{"compound": "SnGa2ZnN4", "space_group": "Pmm2, #25", "system": "neutral vacancy on the gallium sublattice, supercell of 32 atoms", "method": "r2SCAN+rVV10", "remark": "doubtful: the moment doesn't fit the electron count, so bands are partly filled on this k-mesh", "net spin moment of the cell [μB]": 2.877, "largest spin moment on one atom [μB]": 0.710}
{"compound": "SnSrK2Br6", "space_group": "R3, #146", "system": "neutral interstitial potassium, supercell of 30 atoms", "method": "PBEsol+D3(BJ)", "net spin moment of the cell [μB]": 1, "largest spin moment on one atom [μB]": 0.614}
{"compound": "double perovskite La2LiSbO6", "system": "neutral vacancy on the lithium sublattice, supercell of 40 atoms", "method": "WC", "net spin moment of the cell [μB]": 1, "largest spin moment on one atom [μB]": 0.083}
{"compound": "Mn3GaVSe8", "space_group": "R3m", "system": "neutral Se vacancy (next to 1 Ga and 3 Mn), 26-atom cell", "method": "HISS", "net spin moment of the cell [μB]": 26, "largest spin moment on one atom [μB]": 4.244}